Simulation summary

According to r²SCAN ΔSCF, a defect pair of a hafnium substitutional on aluminum and the hydrogen interstitial in w-aluminium nitride (charge 0, atom: N with 3 Al at 1.86 to 1.92 Å and 1 Hf at 2.04 Å, 2.0 Å from the defect) (remark: such values missed their lab check) has a core-level N 1s binding-energy shift (relative to the perfect crystal) of -0.21 eV, an initial-state part of the N 1s shift (relative to the perfect crystal) of -0.03 eV and a final-state (screening) part of the N 1s shift (relative to the perfect crystal) of -0.18 eV. According to PBEsol ΔSCF on r²SCAN+rVV10 geometries, an N atom (in C6H18N3Zr; bonded to 2 C and Zr) of the adsorbed product of the step Zr(NMe2)4 → Zr(NMe2)3* + NMe2* on bare, unpassivated (-111) surface of the monoclinic polymorph of HfO2 (adsorbed at a surface density of 0.76 × 10¹⁴ per cm²) (remark: not checked against measurements; the product may have lower forms) has a core-level N 1s binding-energy shift (relative to N bonded to 2 C and Zr in gaseous Zr(NMe2)4) of 0.22 eV. According to HSE06 ΔSCF on r²SCAN+rVV10 geometries, an N atom (in C6H17N3Zr; bonded to 2 C and Zr; N-C 1.35 to 1.46 Å, N-Zr 2.10 Å) of the adsorbed product of the step O-Zr(NMe2)3* + H → O-Zr(NMe2)2(NMeCH2)* + H2 (earlier: Zr(NMe2)4 binds at O-H and loses NMe2 as HNMe2) on α-cristobalite SiO2(101) surface with 4.9 single silanol groups per nm² (adsorbed at a surface density of 0.61 × 10¹⁴ per cm²) (remark: not checked against measurements; the product may have lower forms) has a core-level N 1s binding-energy shift (relative to N bonded to 2 C and Zr in gaseous Zr(NMe2)4) of 0.59 eV.